DFT results

| formula | space group | case | method | work function φ [eV] |
|---|---|---|---|---|
| IrPtSi | F-43m | (110) surface, 9.9 Å film | HISS+SOC | 5.15 |
| Al₃Ni₂Nb | P4/mmm, No. 123 | (1 1 0) face, 6.0 Å thick | r2SCAN meta-GGA | 4.58 |